DFT results

At the SevenNet-l3i5 (machine-learned potential) level, Sc6PdSi2 (P-62m) shows a lowest optical phonon frequency at Γ (imaginary shown as negative) of 75.42 cm-1.